Computed values

uncovered W(110) vs. NH₂/NH-terminated amorphous Si₃N₄ (4.3 and 4.3 per nm² respectively), initial uptake of tetrakis(dimethylamido)hafnium after the inhibitor 1,2,4-triazole (100 Pa; a full layer wherever it stays), precursor at 10 Pa / transition-state theory on rev-vdW-DF2//r2SCAN+rVV10 (no better than guessing on published processes) (remark: this method missed its lab check on sticking probabilities; first steps on ideal surfaces, not a film's selectivity; one patch of a glass that a learned potential made; the slab has a lower form; this approach missed its lab check on selectivity; uptake on W(110) may be too high) / base-10 logarithm of the uptake rate on W(110) relative to Si₃N₄ at 150 °C 3.5 / base-10 logarithm of the uptake rate on W(110) relative to Si₃N₄ at 250 °C 3.4 / base-10 logarithm of the uptake rate on W(110) relative to Si₃N₄ at 350 °C 2.9